According to B3LYP-D4/C-PCM, the second transition state in the aqueous oxidation of the Ge-Ge bond of Ge(GeH3)(OH)2-GeH3 (a cluster model of germanium) by HOCl (3 further explicit waters, etchant at 1 mol/L, multistep oxidation; at this point: Ge-O forms, Ge-Ge breaks and O-Cl breaks) has a r(Ge–Ge_leaving) of 2.594 Å and a magnitude of the imaginary frequency ν‡ of 414 1/cm.
At the B3LYP-D4/C-PCM level, the third transition state in the aqueous cleavage of the Ge-Ge bond of GeH(GeH3)F-GeH3 (a cluster model of germanium) by OH⁻ (3 further explicit waters, etchant at 1 mol/L, associative path; at this point: H transfer) shows a r(Ge–Ge_leaving) of 4.183 Å and a magnitude of the imaginary frequency ν‡ of 1346 1/cm.